Crystal  Symmetry  Case  Functional  Remark  Result
ordered Sc₀.₄In₀.₂Al₀.₄N  No. 160  neutral Sc-on-In antisite defect, 40 atoms per supercell  r2SCAN  -  computed maximum gap around the Fermi energy 1.624 eV; computed electronic gap between occupied and empty levels 1.624 eV
GeTe  Cm  under -1.5% of biaxial strain in the (11-20) plane  PBEsol  -  unit cell dimension a 7.102 Å; b lattice parameter 4.179 Å; unit-cell edge length c 4.178 Å
LiMgPdSn-type AlCoFeV(110) surface  -  slab thickness = 8.0 Å  PBEsol  -  specific surface energy 2.6 J/m2
CuAu₃ intermetallic  No. 221  (111) surface, slab thickness = 4.6 Å  PBEsol  doubtful  density of states within about 0.2 eV of the Fermi energy 0.240 states/eV per atom
InGaO₃ (indium gallium oxide)  No. 1  Hg substituting for Ga (4-fold site), 1 in every 6 substituted  PBEsol  doubtful: it includes the strain energy of another functional's geometry  substitutional energy 5.2 eV
Cu₃Sn intermetallic  No. 194  Fe substituting for Cu, 1 in every 18 substituted  PBEsol  -  unit cell dimension a 5.482 Å; unit-cell edge length c 4.252 Å; average bond length at the dopant site (12 nearest neighbors) 2.677 Å; relative variation of the volume per atom -0.108 %
LuGaO3  C2/m  neutral Ga interstitial, 30-atom cell, from the pure elements  SevenNet-l3i5 (machine-learned potential)  -  E_f 2.8 eV
RuZr intermetallic  -  film with its surfaces parallel to the (110) planes, roughly 11 Å in thickness, outermost Ru sites occupied by Pt  PBE+SOC  -  computed energy band gap 0.0 eV
PbTe  -  (010) film, about 8 Å thick, with Se for the outermost Te  HSEsol  -  computed direct band gap 0.913 eV
SnGeTe2  R3m  (11-20) surface, 6.4 Å film  r2SCAN  doubtful: it includes the strain energy of another functional's geometry  specific surface energy 0.3 J/m2
In₃N₁₃Sc₆Si₂Y₆  No. 8  closely spaced dopants  PBEsol  -  unit cell dimension a 5.954 Å; b lattice parameter 10.15 Å; unit-cell edge length c 14.08 Å; d_min(Si–Si) 2.243 Å
ordered InTe₀.₂₅Se₀.₂₅S₀.₅  No. 6  -  rev-vdW-DF2  doubtful: the gap is so narrow that the bands may be inverted  me* 0.08 m₀
PtNiAl3  P3m1  -  SevenNet-l3i5 (machine-learned potential)  -  bulk modulus B 153 GPa
ordered SnTe₀.₅S₀.₅Se  No. 10  two-dimensional (2D) nanosheet, 1-layer-thick film  r²SCAN+D3(BJ)  doubtful  WF 5.1 eV
AlC₄SiTi₆  No. 187  O substituting for C (site 1 of 2), 1 in every 16 substituted  PBEsol  -  substitutional energy -3.8 eV
MgCuAs  P4/nmm  (001) surface, 12.5 Å film  rev-vdW-DF2  doubtful: it includes the strain energy of another functional's geometry  specific surface energy 0.7 J/m2